[PET-OMAD-S (machine-learned potential)] SnSb (space group P4/mmm), +1.5% uniaxial strain along [110], other dimensions held: strain-induced change in total energy = 1.798 meV per atom, σ_uniaxial (tensile > 0) = 1.336 GPa